Computed values

We ran DFT (r2SCAN) on a (110) slab of YCoC (space group P4/mmm) and found that its γ_surf is 1.29 J/m^2. We ran DFT (r2SCAN) on the (111) surface of Gd2CrNiSi4 (space group Pmmn) and found that its γ_surf is 1.54 J/m^2. When a (20-1) slab of Fr3KPt2BiSb3 (space group Pm) is calculated with r2SCAN+rVV10 (remark: may be polar), the γ_surf is 0.33 J/m^2. We ran DFT (r2SCAN) on the (101) surface of TcNiSi2 (space group P21) (no spin) and found that its γ_surf is 1.80 J/m^2.